hybrid DFT (HSE06) gives interstitial F near the interface of amorphous Al2O3 on amorphous InGaZn4O7 (5.3 Å into the amorphous Al2O3 from interface 1, bonded to 2 Al at charge +1, bonded to 1 Al at charge -1) (remark: one site in one model; a metastable level; the glass itself may hold the carrier; includes a wider rearrangement of the stack; involves a charge at which the stack's own anions bond to each other; this method missed its lab check) a Fermi level above the amorphous InGaZn₄O₇ VBM at which charge states +1 and 0 have equal formation energy of 0.99 eV, a (+1/0) charge transition level below the CBM of amorphous InGaZn₄O₇ of 1.48 eV, a Fermi level above the amorphous Al₂O₃ VBM at which charge states +1 and 0 have equal formation energy of 1.14 eV and a (+1/0) charge transition level below the CBM of amorphous Al₂O₃ of 4.30 eV.
DFT (r2SCAN) predicts that near-interfacial O_i defect in an a-HfO₂/a-InGaZn₄O₇ stack (at a depth of 2.4 Å in amorphous HfO₂ from interface 1, bonded to 3 Hf + 1 O for q = +2 and to 4 Hf for q = -2) (remark: one site in one model; a metastable level in HSE06; the glass itself may hold the carrier; the defect moves or rebonds away from this site; its depth differs with its charge; the same calculation in HSE06 missed its lab check) has a Fermi level above the amorphous InGaZn₄O₇ VBM at which charge states +2 and +1 have equal formation energy of 0.83 eV.